First-principles data

Calculations on cubic Mg3Si6As8 [P4_332] with r²SCAN yield a rigidity modulus of 29.6 GPa, a Young's modulus of 74.4 GPa, a transverse contraction ratio of 0.25, a theoretical density of 3.53 g/cm3, an inverse volume compressibility of 50.5 GPa and an elastic anisotropy index Aᵁ of 0.30.